formula	symmetry	system	functional	n-type carrier mobility at room temperature computed with AMSET [cm2/V·s]	AMSET thermopower at n = 10¹⁹ cm⁻³ and T = 300 K [μV K⁻¹]	AMSET power factor at room temperature and optimal electron doping [μW/(cm K²)]
AlInO$_{3}$	P6$_{3}$/mmc	temperature: 300, carriers: electrons, doping: 19	AMSET in r2SCAN with spin-orbit coupling	295	-126	3.8
Cu$_{14}$Ga$_{6}$In$_{7}$O$_{28}$Tl	P-3	temperature: 300, carriers: electrons, doping: 19	AMSET in r2SCAN	94	-196	5.1